First-principles data

Fe2CuAl3 intermetallic (P4/mmm)
functional: PET-OMat-S (machine-learned potential)
lowest optical phonon at the zone centre (negative if imaginary): 140.6 cm⁻¹

Fe2Co (Fd-3m), on the lattice of Fe2Pd
functional: PET-OMat-S (machine-learned potential)
lowest optical phonon at the zone centre (negative if imaginary): 101.9 cm⁻¹

Cd2Zn4S3Se3 (P3m1)
functional: DFT (PBEsol)
lowest optical phonon at the zone centre (negative if imaginary): 27.30 cm⁻¹

CsLiZnO2 (cesium lithium zinc oxide) (P3m1)
functional: MACE-MPA-0 (machine-learned potential)
lowest optical phonon at the zone centre (negative if imaginary): 59.63 cm⁻¹

SrGe2Br6 (C2/m)
functional: r2SCAN+rVV10
lowest optical phonon at the zone centre (negative if imaginary): -59.62 cm⁻¹

Rh3Zn2Sb (P-3m1), +1% uniaxial strain along [11-20]
functional: r2SCAN meta-GGA
lowest optical phonon at the zone centre (negative if imaginary): 102.0 cm⁻¹

YZr2Al intermetallic (P4/mmm)
functional: DFT (PBEsol)
lowest optical phonon at the zone centre (negative if imaginary): 141.9 cm⁻¹
resistivity from phonons at 300 K (in the basal plane): 54.38 μΩ cm
resistivity from phonons at 300 K (along c): 31.52 μΩ cm
electron-phonon coupling constant λ: 0.250
electrons' mean free path at 300 K: 6.289 nm

CsInSe (C2/m)
functional: r2SCAN meta-GGA
lowest optical phonon at the zone centre (negative if imaginary): 30.70 cm⁻¹
mean electronic relative permittivity: 4.949
long-wavelength refractive index (mean over directions): 2.225

PbGeSn2S3Se (Pm)
functional: PET-OMAD-S (machine-learned potential)
lowest optical phonon at the zone centre (negative if imaginary): 47.50 cm⁻¹

HfReSn2S8 (hafnium rhenium tin sulfide) (C2/m)
functional: DFT (PBEsol)
lowest optical phonon at the zone centre (negative if imaginary): 17.93 cm⁻¹

Sr2EuCaMg2 (I4/mmm)
functional: MACE-MPA-0 (machine-learned potential)
remark: not the ground state
lowest optical phonon at the zone centre (negative if imaginary): 47.97 cm⁻¹

BaAuSn intermetallic (P6_3/mmc)
functional: WC
remark: doubtful: it relaxed to a cell whose proportions differ from the given one's by over 8%
lowest optical phonon at the zone centre (negative if imaginary): 37.46 cm⁻¹

CaAlSnH (calcium aluminum tin hydride) (P3m1)
functional: PET-OMat-S+D3(BJ) (machine-learned potential)
lowest optical phonon at the zone centre (negative if imaginary): 136.3 cm⁻¹

CdIn2HfO6 (cadmium indium hafnium oxide) (R3), using the CdIn2GeO6 cell parameters
functional: DFT (PBEsol)
lowest optical phonon at the zone centre (negative if imaginary): 110.8 cm⁻¹
mean electronic relative permittivity: 4.762
long-wavelength refractive index (mean over directions): 2.182
birefringence (extraordinary less ordinary index): -0.084

AuBSe2 (I-42d)
functional: SOGGA11
lowest optical phonon at the zone centre (negative if imaginary): -29.67 cm⁻¹

KH2N (P21/m)
functional: r2SCAN meta-GGA
lowest optical phonon at the zone centre (negative if imaginary): 79.22 cm⁻¹
mean electronic relative permittivity: 2.544
long-wavelength refractive index (mean over directions): 1.595